We ran SOGGA on a neutral tantalum monovacancy (17-fold site) in Ta₅BGe₃ [P6₃/mcm, hexagonal] (36-atom cell, from the pure elements) (remark: doubtful: it includes the strain energy of another functional's geometry) and found that its formation energy is 2.7 eV. We ran GGA-PBEsol on Cu3AgBi2O6 [P21/c] and found that its bulk modulus is 115 GPa. We ran BEEF-vdW on indium-site zirconium in D019 Ti₃In [P6₃/mmc, hexagonal] (16.7% Zr) and found that its density of states within about 0.4 eV of the Fermi level is 1.313 states/eV per atom. We ran DFT-LDA on a neutral tellurium monovacancy (next to 4 Cd) in ordered Cd₀.₄Hg₀.₆Se₀.₄Te₀.₆ [Cm, monoclinic] (30-atom cell) and found that its calculated gap between filled and empty levels is 0.000 eV. We ran HSE on a neutral gallium monovacancy (site 1 of 2) in ordered Ga₀.₇₅Al₀.₂₅P₀.₅As₀.₅ [Fmm2, orthorhombic] (32-atom cell) and found that its calculated widest gap near the Fermi level is 1.443 eV and its calculated gap between filled and empty levels is 0.000 eV. When neutral antisite cobalt on the tungsten sublattice in WCo₂Ga [P4/mmm, tetragonal] (32-atom cell) is calculated with r²SCAN, the mean outward shift of the defect site's first shell of neighbours is -0.048 Å and the largest shift of a host atom is 0.062 Å. We ran GGA-PBEsol on a (101)-oriented Co₂NiAl₃ surface [P4/mmm, tetragonal] (10.7 Å film) and found that its surface energy is 2.8 J/m². When a (100)-oriented ordered In₀.₆Al₀.₄As₀.₂Sb₀.₈ surface [I-4m2, tetragonal] (6.7 Å film) is calculated with HSE, the ionization potential is 4.9 eV. When ordered Cd₀.₂₅Zn₀.₇₅S₀.₇₅Se₀.₂₅ [P1, triclinic] is calculated with MACE-MPA-0 (machine-learned potential), the volume is 23 Å³ per atom. We ran HISS on a (100)-oriented PdNiAu₆ surface [I4/mmm, tetragonal] (4.0 Å film) and found that its calculated band gap is 0.0 eV. We ran HISS on a (100) film of SrIr₂Si₂ (about 8 Å thick (on the ordered crystal's own axes), with Co for the outermost Ir) and found that its density of states within about 0.2 eV of the Fermi level is 0.458 states/eV per atom. We ran r²SCAN+rVV10 on SrCdCr2O8 [I-4m2] and found that its volume is 14 Å³ per atom. When a (10-10)-oriented GdPdIn surface [P-62m, hexagonal] (6.6 Å film) is calculated with GGA-PBEsol, the work function is 3.1 eV. When a neutral K vacancy (site 1 of 2) in K2TlSbCl6 [R3] (30-atom cell) is calculated with PBEsol+D3(BJ) (remark: doubtful: the moment doesn't fit the electron count, so bands are partly filled on this k-mesh), the net spin moment of the cell is 0.556 μB and the largest spin moment on one atom is 0.102 μB. When a sheet of Hf₂TiSe₆ is calculated with HSE12s, the electron affinity is 5.0 eV. When Ni3Sb2As2 [P21/c] is calculated with r²SCAN+rVV10, the volume is 17 Å³ per atom.